DFT results

Compound & Space group & Case & Functional & Remark & Result \\
\hline
ZrH3Cl + H2 → ZrH4 + HCl (gas-phase protonolysis) & - & - & collision-limit rate theory on PBE0-D3(BJ)//ωB97X-D3(BJ) & the same calculation in ωB97M-V missed its lab check on rates; no saddle was found, and the real rate may be far lower & upper bound on log10(k_∞/cm³ molecule⁻¹ s⁻¹) at 100 °C -38.5; upper bound on log10(k_∞/cm³ molecule⁻¹ s⁻¹) at 200 °C -32.2; upper bound on log10(k_∞/cm³ molecule⁻¹ s⁻¹) at 300 °C -28.1; upper bound on log10(k_∞/cm³ molecule⁻¹ s⁻¹) at 400 °C -25.3 \\
the gas-phase protolysis MoO2Br2 + CH3CH2OH → MoO2(CH3CH2O)Br + HBr & - & - & ωB97X-D3(BJ) & - & Mo-O distance (new bond, first product) 1.84 Å; first-product Mayer bond order for the newly created Mo–O bond 0.96; q_Mo (Hirshfeld, product 1) 0.90 e; r_H–Br (new bond in product 2) 1.42 Å; Mayer bond order of the new H-Br bond in the second product 0.99 \\
normal spinel MgAl2O4 & - & vanadium atom occupying a magnesium lattice site & DD-RSH-CAM & this method missed its lab check & highest stable charge state 3 e; minimum stable charge state -1 e \\
CuAu-I ordered InGaAs2 & P-4m2 & Ta on Ga's site, net spin 0 μB at charge +2 and 1 μB at charge +1 & HSE06 + one-dimensional multiphonon theory & other routes probably dominate; such values missed their lab check badly, and real capture can be far faster & direct MPE electron capture cross section at 300 K (initial charge +2) 3.5e-18 cm²; direct MPE electron capture cross section at 150 K (initial charge +2) 2.2e-19 cm²; direct MPE electron capture cross section at 450 K (initial charge +2) 1.9e-17 cm²; nonradiative electron capture coefficient at 300 K, direct multiphonon emission, for a center initially in charge state +2 2.1e-10 cm³/s; apparent activation energy for thermally activated electron capture, from σ_n(T) near 300 K, capture at charge +2 0.11 eV; σ_p(T = 300 K) for direct multiphonon capture of a hole at a defect of charge +1 9.1e-20 cm² \\